1. GaAl$_{7}$N$_{8}$ in Cm, B$_\text{Al}$, ordered compound, not a random alloy, Wyckoff site 4b, 4 × N at d$_{avg}$ = 1.89 Å: HSE06 distance from the B atom to its nearest neighbour, N (charge +1) 1.52 Å, displacement of the B atom from the lattice site (charge +1) 0.51 Å